According to LAK on r2SCAN geometries, the β polymorph of Ga$_{2}$O$_{3}$ (C2/m) with 6.3×10²⁰ vanadium atoms per cm³ in place of 1.67% of its gallium atoms (charge-neutral periodic doping, site bonded to 6 oxygen atoms, cell fixed to the undoped r2SCAN lattice, no spin-orbit interaction) (remark: not checked against measurements; other states lie between the host-like edges) has a calculated E$_{g}$(doped) − E$_{g}$(undoped), taken between host-like band edges of 0.051 eV.
At the HSE06 on r2SCAN geometries level, rutile GeO$_{2}$ (P42/mnm) doped with F on 2.08% of the O sites (1.5×10²¹ cm⁻³) (regularly spaced neutral dopants, constrained to the pristine r2SCAN cell, no SO coupling) (remark: this method missed its lab check) shows a calculated E$_{g}$(doped) − E$_{g}$(undoped), taken between host-like band edges of -0.197 eV.
At the HSE06 on r2SCAN geometries level, BAs (F-43m) with a substitutional tin concentration of 1.1×10²¹ cm⁻³ (3.12% of the boron sublattice) (regularly spaced neutral dopants, constrained to the pristine r2SCAN cell, no SO coupling) (remark: this method missed its lab check) shows a calculated E$_{g}$(doped) − E$_{g}$(undoped), taken between host-like band edges of -0.141 eV.
At the TASK on r2SCAN geometries level, rutile GeO$_{2}$ (P42/mnm) doped with Cl on 3.12% of the O sites (2.2×10²¹ cm⁻³) (regularly spaced neutral dopants, constrained to the pristine r2SCAN cell, no SO coupling) (remark: the same calculation in HSE06 missed its lab check) shows a calculated E$_{g}$(doped) − E$_{g}$(undoped), taken between host-like band edges of -0.061 eV.